Computed values

* tetragonal Be2SSe in P-4m2, temperature: 300 K: r²SCAN lattice thermal conductivity within one 100 nm grain (a) 32 W/(m K), lattice thermal conductivity within one 100 nm grain (b) 32 W/(m K), lattice thermal conductivity within one 100 nm grain (c) 18 W/(m K)
* monoclinic ClH2O2Yb in P2_1/m, temperature: 300 K: r2SCAN+rVV10 lattice thermal conductivity within one 100 nm grain (a) 3.4 W/(m K), lattice thermal conductivity within one 100 nm grain (b) 5.8 W/(m K), lattice thermal conductivity within one 100 nm grain (c) 1.9 W/(m K)
* CuMnIn4S8 in R3m, at 600 K: r²SCAN (remark: metallic, and in good metals electrons carry most of the heat; the lattice part leaves out scattering by electrons, so may be too high) lattice thermal conductivity within one 100 nm grain (a) 1.3 W/(m K), lattice thermal conductivity within one 100 nm grain (b) 1.3 W/(m K), lattice thermal conductivity within one 100 nm grain (c) 1.3 W/(m K)
* triclinic Al2Se3TeZn in P1, temperature: 600 K: r2SCAN+rVV10 lattice thermal conductivity within one 100 nm grain (a) 2.4 W/(m K), lattice thermal conductivity within one 100 nm grain (b) 2.3 W/(m K), lattice thermal conductivity within one 100 nm grain (c) 2.7 W/(m K)
* rhombohedral Br6Na2Te in R-3, temperature: 300 K: r2SCAN+rVV10 lattice thermal conductivity within one 100 nm grain (a) 0.77 W/(m K), lattice thermal conductivity within one 100 nm grain (b) 0.77 W/(m K), lattice thermal conductivity within one 100 nm grain (c) 0.29 W/(m K)
* tetragonal Bi2BrLuO4 in P4/mmm, temperature: 600 K: r²SCAN lattice thermal conductivity within one 100 nm grain (a) 3.4 W/(m K), lattice thermal conductivity within one 100 nm grain (b) 3.4 W/(m K), lattice thermal conductivity within one 100 nm grain (c) 0.58 W/(m K)
* monoclinic BiLuO4 in C2/c, temperature: 600 K: r²SCAN lattice thermal conductivity within one 100 nm grain (a) 2.2 W/(m K), lattice thermal conductivity within one 100 nm grain (b) 1.5 W/(m K), lattice thermal conductivity within one 100 nm grain (c) 2.1 W/(m K)
* orthorhombic B4La5N9 in Pbcm, temperature: 600 K: r²SCAN lattice thermal conductivity within one 100 nm grain (a) 1.0 W/(m K), lattice thermal conductivity within one 100 nm grain (b) 1.1 W/(m K), lattice thermal conductivity within one 100 nm grain (c) 1.2 W/(m K)
* Pr2Te4O11 in C2/c, at 600 K: r²SCAN lattice thermal conductivity within one 100 nm grain (a) 1.4 W/(m K), lattice thermal conductivity within one 100 nm grain (b) 1.1 W/(m K), lattice thermal conductivity within one 100 nm grain (c) 1.1 W/(m K)
* tetragonal HfMgO6W in P4_2nm, temperature: 300 K: r²SCAN lattice thermal conductivity within one 100 nm grain (a) 4.4 W/(m K), lattice thermal conductivity within one 100 nm grain (b) 4.4 W/(m K), lattice thermal conductivity within one 100 nm grain (c) 3.3 W/(m K)
* monoclinic Mg2N8Si5 in Cc, temperature: 300 K: r²SCAN lattice thermal conductivity within one 100 nm grain (a) 5.0 W/(m K), lattice thermal conductivity within one 100 nm grain (b) 4.2 W/(m K), lattice thermal conductivity within one 100 nm grain (c) 5.2 W/(m K)
* monoclinic CoMnO8P2 in P2_1/m, temperature: 300 K: r2SCAN+U lattice thermal conductivity within one 100 nm grain (a) 3.8 W/(m K), lattice thermal conductivity within one 100 nm grain (b) 4.8 W/(m K), lattice thermal conductivity within one 100 nm grain (c) 3.5 W/(m K)